We ran r²SCAN on the (100) facet of Co2 In1 Nb2 [P4/mbm] (14.0 Å film) and found that its density of states within about 0.2 eV of the Fermi level is 0.773 states/eV per atom.
We ran GGA-PBEsol on the (10-10) facet of As1 Sc2 Te1 [R-3m] (11.3 Å film) and found that its density of states within about 0.2 eV of the Fermi level is 0.571 states/eV per atom.